DFT results

With DFT (PBEsol), we obtain for F6FeFr2K (Fm-3m) a lattice parameter a of 9.083 Å.